{"compound": "gas-phase electron-impact dissociative ionization WF4 + e⁻ → F⁺ + WF3 + 2e⁻", "method": "B2GP-PLYP-D3(BJ)//ωB97X-D3(BJ)", "remark": "not checked against measurements; a ground state's spin is unsure", "thermodynamic threshold (T = 0 K) [eV]": 22.84}
{"compound": "As⁺ + OH + 2e⁻ product channel in the electron ionization of gas-phase As(OH)", "method": "CCSD(T)//ωB97X-D3(BJ)", "remark": "not checked against measurements; an atom's spin-orbit lowering may be too small", "thermodynamic threshold (T = 0 K) [eV]": 12.92}
{"compound": "gas-phase dissociative ionization e⁻ + Si(OH)2(OMe)2 → Si(OH)(OMe)2⁺ + OH + 2 e⁻", "method": "ωB97M-V//ωB97X-D3(BJ)", "remark": "not checked against measurements", "thermodynamic threshold (T = 0 K) [eV]": 12.07}
{"compound": "dissociation of an isolated LaCl3(PH3) molecule into LaCl2(PH3) and Cl⁻ upon capture of a free electron", "method": "CCSD(T)//ωB97X-D3(BJ)", "remark": "not checked against measurements", "thermodynamic threshold (T = 0 K) [eV]": 1.96}
{"compound": "the gas-phase dissociative ionization e⁻ + AsH(iPr) → As(iPr) + H⁺ + 2 e⁻", "method": "r2SCAN-D4//ωB97X-D3(BJ)", "remark": "not checked against measurements", "thermodynamic threshold (T = 0 K) [eV]": 16.51}
{"compound": "the gas-phase ion-pair formation e⁻ + Rh(acac)3 → Rh(acac)2⁺ + acac⁻ + e⁻", "system": "acac: acetylacetonato", "method": "r2SCAN-D4//ωB97X-D3(BJ)", "remark": "not checked against measurements; a ground state's spin is unsure", "thermodynamic threshold (T = 0 K) [eV]": 7.62}
{"compound": "gas-phase dissociative ionization e⁻ + S(OH)(OiPr) → S(OiPr) + OH⁺ + 2 e⁻", "method": "r2SCAN-D4//ωB97X-D3(BJ)", "remark": "not checked against measurements", "thermodynamic threshold (T = 0 K) [eV]": 15.97}
{"compound": "the gas-phase dissociative electron attachment e⁻ + SiClI → SiCl⁻ + I", "method": "CCSD(T)//ωB97X-D3(BJ)", "remark": "not checked against measurements", "thermodynamic threshold (T = 0 K) [eV]": 1.64}